Calculated properties

Within r2SCAN, AgMgPO₄ (P-1) is found to have an average electron effective mass of 0.60 m₀. PuI₂Cl (Immm) was studied in r²SCAN+rVV10, where its average electron effective mass equals 6.30 m₀. C₈H₁₁NO₇ (P-1) was studied in r²SCAN+rVV10, where its average electron effective mass equals 3.70 m₀. Ca6NiN5 (P63/mcm) was studied in r2SCAN, where its average electron effective mass equals 4.00 m₀. Within r²SCAN+rVV10, C₁₇H₁₉N (P-1) is found to have an average electron effective mass of 2.50 m₀. Within r²SCAN+rVV10, Rb₃KAu₂As₂ (rubidium potassium gold arsenide) (Pm) is found to have an average electron effective mass of 0.35 m₀. Rb₂KTlBr₄ (rubidium potassium thallium bromide) (P2/m) was studied in r²SCAN+rVV10, where its average electron effective mass equals 0.63 m₀. Within r2SCAN, LaTiNbO₆ (lanthanum titanium niobium oxide) (C2) is found to have an average electron effective mass of 5.80 m₀. TlNpBr₆ (thallium neptunium bromide) (R-3) was studied in r²SCAN+rVV10, where its average electron effective mass equals 2.50 m₀. Within r2SCAN, Cs2KYF6 (Fm-3m) is found to have an average electron effective mass of 0.49 m₀. Within r²SCAN+rVV10, NH₄Al(CO₃)(OH)₂ (Pnma) is found to have an average electron effective mass of 0.62 m₀. Ca2CeH8 (Immm) was studied in r2SCAN, where its average electron effective mass equals 25.00 m₀.